Calculated properties

| formula | system | functional | remark | result |
|---|---|---|---|---|
| PtGe–Ge (111) interface | - | DFT-r2SCAN | - | interfacial energy γ 0.69 J m-2 |
| orthorhombic SrHfO₃ (001)/α-Ta (110) | - | r2SCAN+rVV10 | this method missed its lab check | out-of-plane high-frequency dielectric constant of the film 4.13 |
| I4/mmm VNi3(001) on P4/nmm PbClF(001) | - | r2SCAN+rVV10 with HSE06 band edges | this method failed a lab check: a barrier's change between two metals on one substrate | barrier height ΦBp 3.45 eV |
| amorphous Hf₀.₇Al₀.₃O₁.₈₅/Si | - | r2SCAN with hybrid band edges | a learned potential made the glass; this method failed its lab check | conduction-band offset (insulator minus the semiconductor) 1.523 eV; valence-band offset (semiconductor minus the insulator) 3.738 eV |
| amorphous La₀.₇Be₀.₃O₀.₈₂N₀.₃₅/GaSb | - | DFT-r2SCAN | a learned potential made the glass; this method failed its lab check | insulator mass density ρ 5.632 g/cc; ε∞ of the gate dielectric 4.814 |
| orthorhombic Pd₂B (110)/cubic CuI (110) | - | r2SCAN+rVV10 | - | shortest interatomic distance across the interface 2.03 angstrom; interface dipole barrier -0.45 eV |
| monoclinic SrNb₂O₆ (010)/tetragonal BaSrTi₂O₆ (100) [perovskite (110)] heterojunction | - | r2SCAN+rVV10 with HSE06 band edges | - | valence-band offset (film minus the substrate) -0.69 eV; conduction-band offset (film minus the substrate) 0.52 eV |
| Ga on the shared Ge/Si sublattice at the interface of PtSi(110) with Si₀.₅Ge₀.₅(111) | impurity sheet density 1.25×10¹⁴ cm⁻² | DFT-r2SCAN | the Fermi level reaches a band edge; an idealized interface; this method failed its lab check | change in n-type Schottky barrier height (doped − undoped) -0.01 eV |